Calculated properties

When a surface Ru atom (bonded to H and 9 Ru; level with the adsorbate-free surface's top heavy atom; one of 2 alike) beside the adsorbed product of the step OMe* → H2C=O* + H* (earlier: OMe is adsorbed alone) on bare Ru(0001) (coverage 0.99 per nm²) is calculated with r2SCAN ΔSCF on r2SCAN+rVV10 geometries (remark: the product may have lower forms), the Ru 3d5/2 core-level binding energy relative to E_F (calibrated against one experimental peak) is 279.68 eV, the ΔE_B(Ru 3d5/2) relative to the substrate line is -0.31 eV, the initial-state term of ΔE_B(Ru 3d5/2) relative to the substrate line is -0.24 eV and the Ru 3d5/2 final-state shift vs. the substrate line is -0.07 eV. When a surface Ru atom (bonded to 6 Al and 4 Ru, and to O of the adsorbate; level with the adsorbate-free surface's top heavy atom) beside intact adsorbed CF3COOH on bare RuAl(110) (coverage 1.00 per nm²) is calculated with r2SCAN ΔSCF on r2SCAN+rVV10 geometries (remark: its lab check passed, but had no case like this; its calibration, in a metal, may not carry over), the Ru 3d5/2 core-level binding energy relative to E_F (calibrated against one experimental peak) is 278.65 eV. We ran r2SCAN ΔSCF on r2SCAN+rVV10 geometries on a Ru atom (in C10H8Ru; bonded to 10 C, and to 2 Ir of the surface) of reacted RuCp2 (split into C10H8Ru (on Ir) and 2 × H (on Ir)) on pristine Ir(111) (at a coverage of 0.98/nm²) (remark: its lab check passed, but had no case like this; its calibration, in a metal, may not carry over; other products may be lower; less sure for a transition metal in a compound) and found that its Ru 3d5/2 core-level binding energy relative to E_F (calibrated against one experimental peak) is 280.69 eV.